Simulation summary

1. α-cristobalite SiO2(101) surface with a single-silanol density of 4.9 nm⁻², reaction O-Hf(NEtMe)3* + N2H4 → O-Hf(NEtMe)2(NHNH2)* + HNEtMe (co-reactant's ligand exchange; following O-H* + Hf(NEtMe)4 → O-Hf(NEtMe)3* + HNEtMe; the grafted Hf is bonded to one O and one OH of the surface), slab model with a 1.63 nm² lateral cell: rev-vdW-DF2//r2SCAN+rVV10 (remark: r2SCAN+rVV10 missed its lab check on barriers; a barrierless path may exist; a higher saddle may lie on the way; a lower path may exist) E_a (relative to the adsorbed state) 1.20 eV, E_TS relative to separated reactants 0.18 eV